Computed values

Ag2Se3 (Immm, orthorhombic)
functional: r2SCAN meta-GGA
average volume per atom: 23 Å³ per atom

MgHg2Zn3Se6 (Pmm2)
functional: HSE06 hybrid DFT
heat of formation: -0.8 eV per atom

PtIrSi2 (Pmc2_1, orthorhombic)
functional: r2SCAN meta-GGA
DOS within ~0.2 eV of E_F: 0.131 states/eV per atom
G_Hill: 105.6 GPa
VRH-averaged elastic modulus E: 271.9 GPa
Voigt-Reuss-Hill Poisson ratio ν_VRH: 0.287
v_L (polycrystal): 5.302 km s⁻¹
polycrystalline shear wave velocity: 2.897 km s⁻¹

BaSrCaFeSe6 (P42/mmc)
functional: r2SCAN meta-GGA
remark: doubtful: it includes the strain energy of another functional's geometry
heat of formation: -1.2 eV per atom